compound; symmetry; system; theory; remark; result
double perovskite AlLiNa₂H₆; -; conduction-band electrons; HSE06+SOC; -; "Seebeck coefficient at 600 K and a carrier concentration of 1e+18 cm⁻³ -667 μV K⁻¹; Seebeck coefficient at 600 K and a carrier concentration of 1e+19 cm⁻³ -470 μV K⁻¹; Seebeck coefficient at 600 K and a carrier concentration of 1e+20 cm⁻³ -278 μV K⁻¹; Seebeck coefficient at 600 K and a carrier concentration of 1e+21 cm⁻³ -119 μV K⁻¹"
orthorhombic CaGe₂O₅; -; conduction-band electrons; HSE06+SOC; -; "Seebeck coefficient at 600 K and a carrier concentration of 1e+18 cm⁻³ -440 μV K⁻¹; Seebeck coefficient at 600 K and a carrier concentration of 1e+19 cm⁻³ -247 μV K⁻¹; Seebeck coefficient at 600 K and a carrier concentration of 1e+20 cm⁻³ -89 μV K⁻¹"
TiLaAsO₂; Cmcm; p-type transport; r2SCAN+SOC; The undoped crystal's own electrons and holes change the coefficient by 10 μV/K or more up to 10¹⁹ per cm³ at 300 K, up to 10²⁰ at 600 K and up to 10²⁰ at 900 K, and the second set's often at heavier doping and lower temperature too. Those values, of which some even have their sign reversed, hang on the overlap, and on giving electrons and holes the same relaxation time. r2SCAN can close a real gap. HSE06 gives these bands a gap of 0.04 eV; "Seebeck coefficient at 600 K and a carrier concentration of 1e+18 cm⁻³ -23 μV K⁻¹; Seebeck coefficient at 600 K and a carrier concentration of 1e+19 cm⁻³ -5 μV K⁻¹; Seebeck coefficient at 600 K and a carrier concentration of 1e+20 cm⁻³ 67 μV K⁻¹"
monoclinic TaLaO₄; -; conduction-band electrons; r2SCAN+SOC; -; "Seebeck coefficient at 600 K and a carrier concentration of 1e+18 cm⁻³ -726 μV K⁻¹; Seebeck coefficient at 600 K and a carrier concentration of 1e+19 cm⁻³ -528 μV K⁻¹; Seebeck coefficient at 600 K and a carrier concentration of 1e+20 cm⁻³ -331 μV K⁻¹; Seebeck coefficient at 600 K and a carrier concentration of 1e+21 cm⁻³ -142 μV K⁻¹"
SrAs2O6; P63/mcm; holes; HSE06+SOC; -; "Seebeck coefficient at 600 K and a carrier concentration of 1e+18 cm⁻³ 877 μV K⁻¹; Seebeck coefficient at 600 K and a carrier concentration of 1e+19 cm⁻³ 679 μV K⁻¹; Seebeck coefficient at 600 K and a carrier concentration of 1e+20 cm⁻³ 480 μV K⁻¹; Seebeck coefficient at 600 K and a carrier concentration of 1e+21 cm⁻³ 285 μV K⁻¹"
Ag2Cu2TiS4; I-42m; holes; HSE06+SOC; -; "Seebeck coefficient at 600 K and a carrier concentration of 1e+18 cm⁻³ 714 μV K⁻¹; Seebeck coefficient at 600 K and a carrier concentration of 1e+19 cm⁻³ 516 μV K⁻¹; Seebeck coefficient at 600 K and a carrier concentration of 1e+20 cm⁻³ 321 μV K⁻¹; Seebeck coefficient at 600 K and a carrier concentration of 1e+21 cm⁻³ 147 μV K⁻¹"
NiW₂B₂; Immm; p-type transport; HSE06+SOC; -; "Seebeck coefficient at 600 K and a carrier concentration of 1e+18 cm⁻³ 1 μV K⁻¹; Seebeck coefficient at 600 K and a carrier concentration of 1e+19 cm⁻³ 2 μV K⁻¹; Seebeck coefficient at 600 K and a carrier concentration of 1e+20 cm⁻³ 12 μV K⁻¹; Seebeck coefficient at 600 K and a carrier concentration of 1e+21 cm⁻³ 74 μV K⁻¹"
PtSe2; R-3m; electrons; r2SCAN+SOC; The undoped crystal's own electrons and holes change the coefficient by 10 μV/K or more up to 10¹⁸ per cm³ at 300 K, up to 10²⁰ at 600 K and up to 10²⁰ at 900 K, and the second set's often at heavier doping and lower temperature too. Those values hang on the gap, and on giving electrons and holes the same relaxation time. r2SCAN usually makes a gap too narrow. HSE06 gives these bands a gap of 0.46 eV; "Seebeck coefficient at 600 K and a carrier concentration of 1e+18 cm⁻³ -160 μV K⁻¹; Seebeck coefficient at 600 K and a carrier concentration of 1e+19 cm⁻³ -208 μV K⁻¹; Seebeck coefficient at 600 K and a carrier concentration of 1e+20 cm⁻³ -265 μV K⁻¹; Seebeck coefficient at 600 K and a carrier concentration of 1e+21 cm⁻³ -118 μV K⁻¹"
CdGa4P4S; R3m; electrons; r2SCAN+SOC; -; "Seebeck coefficient at 600 K and a carrier concentration of 1e+18 cm⁻³ -630 μV K⁻¹; Seebeck coefficient at 600 K and a carrier concentration of 1e+19 cm⁻³ -433 μV K⁻¹; Seebeck coefficient at 600 K and a carrier concentration of 1e+20 cm⁻³ -242 μV K⁻¹; Seebeck coefficient at 600 K and a carrier concentration of 1e+21 cm⁻³ -87 μV K⁻¹"
V₂SrO₆; Pnma; conduction-band electrons; HSE06+SOC; The electrons are so heavy that they may hop rather than move in bands, which the calculation assumes; "Seebeck coefficient at 600 K and a carrier concentration of 1e+18 cm⁻³ -879 μV K⁻¹; Seebeck coefficient at 600 K and a carrier concentration of 1e+19 cm⁻³ -680 μV K⁻¹; Seebeck coefficient at 600 K and a carrier concentration of 1e+20 cm⁻³ -482 μV K⁻¹; Seebeck coefficient at 600 K and a carrier concentration of 1e+21 cm⁻³ -281 μV K⁻¹"
VGa₃O₇; R3m; conduction-band electrons; r2SCAN+SOC; The electrons are so heavy that they may hop rather than move in bands, which the calculation assumes; "Seebeck coefficient at 600 K and a carrier concentration of 1e+18 cm⁻³ -874 μV K⁻¹; Seebeck coefficient at 600 K and a carrier concentration of 1e+19 cm⁻³ -676 μV K⁻¹; Seebeck coefficient at 600 K and a carrier concentration of 1e+20 cm⁻³ -478 μV K⁻¹; Seebeck coefficient at 600 K and a carrier concentration of 1e+21 cm⁻³ -278 μV K⁻¹"
SrYO₄B; Pnma; p-type transport; r2SCAN+SOC; -; "Seebeck coefficient at 600 K and a carrier concentration of 1e+18 cm⁻³ 781 μV K⁻¹; Seebeck coefficient at 600 K and a carrier concentration of 1e+19 cm⁻³ 582 μV K⁻¹; Seebeck coefficient at 600 K and a carrier concentration of 1e+20 cm⁻³ 384 μV K⁻¹; Seebeck coefficient at 600 K and a carrier concentration of 1e+21 cm⁻³ 187 μV K⁻¹"
ordered PbZr₀.₆Ti₀.₄O₃; Cmm2; conduction-band electrons; r2SCAN+SOC; -; "Seebeck coefficient at 600 K and a carrier concentration of 1e+18 cm⁻³ -657 μV K⁻¹; Seebeck coefficient at 600 K and a carrier concentration of 1e+19 cm⁻³ -459 μV K⁻¹; Seebeck coefficient at 600 K and a carrier concentration of 1e+20 cm⁻³ -263 μV K⁻¹; Seebeck coefficient at 600 K and a carrier concentration of 1e+21 cm⁻³ -87 μV K⁻¹"
Rb₂N₃I; P4/mbm; conduction-band electrons; r2SCAN+SOC; -; "Seebeck coefficient at 600 K and a carrier concentration of 1e+18 cm⁻³ -587 μV K⁻¹; Seebeck coefficient at 600 K and a carrier concentration of 1e+19 cm⁻³ -391 μV K⁻¹; Seebeck coefficient at 600 K and a carrier concentration of 1e+20 cm⁻³ -207 μV K⁻¹; Seebeck coefficient at 600 K and a carrier concentration of 1e+21 cm⁻³ -70 μV K⁻¹"
ZnInGaSe3S; P1; electrons; HSE06+SOC; -; "Seebeck coefficient at 600 K and a carrier concentration of 1e+18 cm⁻³ -371 μV K⁻¹; Seebeck coefficient at 600 K and a carrier concentration of 1e+19 cm⁻³ -185 μV K⁻¹; Seebeck coefficient at 600 K and a carrier concentration of 1e+20 cm⁻³ -60 μV K⁻¹"
W₂CuDyO₈; P1̄; p-type transport; HSE06; -; "Seebeck coefficient at 600 K and a carrier concentration of 1e+18 cm⁻³ 734 μV K⁻¹; Seebeck coefficient at 600 K and a carrier concentration of 1e+19 cm⁻³ 536 μV K⁻¹; Seebeck coefficient at 600 K and a carrier concentration of 1e+20 cm⁻³ 340 μV K⁻¹; Seebeck coefficient at 600 K and a carrier concentration of 1e+21 cm⁻³ 153 μV K⁻¹"
A-type Y2O3; P-3m1; electrons; r2SCAN+SOC; -; "Seebeck coefficient at 600 K and a carrier concentration of 1e+18 cm⁻³ -623 μV K⁻¹; Seebeck coefficient at 600 K and a carrier concentration of 1e+19 cm⁻³ -425 μV K⁻¹; Seebeck coefficient at 600 K and a carrier concentration of 1e+20 cm⁻³ -234 μV K⁻¹; Seebeck coefficient at 600 K and a carrier concentration of 1e+21 cm⁻³ -99 μV K⁻¹"
Ag₂SrGeSe₄; I222; p-type transport; HSE06+SOC; -; "Seebeck coefficient at 600 K and a carrier concentration of 1e+18 cm⁻³ 454 μV K⁻¹; Seebeck coefficient at 600 K and a carrier concentration of 1e+19 cm⁻³ 260 μV K⁻¹; Seebeck coefficient at 600 K and a carrier concentration of 1e+20 cm⁻³ 99 μV K⁻¹"
Ti₆Ba₂O₁₁N₂; Cm; p-type transport; HSE06+SOC; -; "Seebeck coefficient at 600 K and a carrier concentration of 1e+18 cm⁻³ 732 μV K⁻¹; Seebeck coefficient at 600 K and a carrier concentration of 1e+19 cm⁻³ 534 μV K⁻¹; Seebeck coefficient at 600 K and a carrier concentration of 1e+20 cm⁻³ 335 μV K⁻¹; Seebeck coefficient at 600 K and a carrier concentration of 1e+21 cm⁻³ 131 μV K⁻¹"
Bi₄SiSe₇; P3̄m1; conduction-band electrons; HSE06+SOC; -; "Seebeck coefficient at 600 K and a carrier concentration of 1e+18 cm⁻³ -171 μV K⁻¹; Seebeck coefficient at 600 K and a carrier concentration of 1e+19 cm⁻³ -180 μV K⁻¹; Seebeck coefficient at 600 K and a carrier concentration of 1e+20 cm⁻³ -81 μV K⁻¹"
Li₃ScB₂O₆; P2₁/c; p-type transport; r2SCAN+SOC; -; "Seebeck coefficient at 600 K and a carrier concentration of 1e+18 cm⁻³ 789 μV K⁻¹; Seebeck coefficient at 600 K and a carrier concentration of 1e+19 cm⁻³ 591 μV K⁻¹; Seebeck coefficient at 600 K and a carrier concentration of 1e+20 cm⁻³ 393 μV K⁻¹; Seebeck coefficient at 600 K and a carrier concentration of 1e+21 cm⁻³ 199 μV K⁻¹"
NaPdPS4; I4/mcm; electrons; HSE06+SOC; -; "Seebeck coefficient at 600 K and a carrier concentration of 1e+18 cm⁻³ -638 μV K⁻¹; Seebeck coefficient at 600 K and a carrier concentration of 1e+19 cm⁻³ -440 μV K⁻¹; Seebeck coefficient at 600 K and a carrier concentration of 1e+20 cm⁻³ -248 μV K⁻¹; Seebeck coefficient at 600 K and a carrier concentration of 1e+21 cm⁻³ -83 μV K⁻¹"
AgCdAlTe3; Cm; holes; HSE06+SOC; -; "Seebeck coefficient at 600 K and a carrier concentration of 1e+18 cm⁻³ 569 μV K⁻¹; Seebeck coefficient at 600 K and a carrier concentration of 1e+19 cm⁻³ 373 μV K⁻¹; Seebeck coefficient at 600 K and a carrier concentration of 1e+20 cm⁻³ 191 μV K⁻¹; Seebeck coefficient at 600 K and a carrier concentration of 1e+21 cm⁻³ 48 μV K⁻¹"
Sb₂Te₃; C2/m; p-type transport; HSE06+SOC; -; "Seebeck coefficient at 600 K and a carrier concentration of 1e+18 cm⁻³ 265 μV K⁻¹; Seebeck coefficient at 600 K and a carrier concentration of 1e+19 cm⁻³ 308 μV K⁻¹; Seebeck coefficient at 600 K and a carrier concentration of 1e+20 cm⁻³ 160 μV K⁻¹; Seebeck coefficient at 600 K and a carrier concentration of 1e+21 cm⁻³ 57 μV K⁻¹"